{"formula": "a-InGaZnO₄ model prepared by cooling at 3 K/ps", "case": "O atom (bonded to 1 In, 1 Ga and 2 Zn at 1.96 to 2.21 Å), defect-free quenched configuration #7", "xc": "HSE06 on r²SCAN geometries", "remark": "such values missed their lab check; a learned potential made the glass", "¹⁷O C_Q [MHz]": -2.32}